Calculated properties

Formula & Theory & Remark & E_a from the adsorbed reactant [eV] & Transition-state energy relative to the gas-phase reactant [eV] \\
\hline
surface reaction BHBr2_ads → BHBr_ads + Br_ads on single-crystal Mo(321) & optB88-vdW//rev-vdW-DF2 & the same calculation in rev-vdW-DF2 missed its lab check & 0.01 & -2.76 \\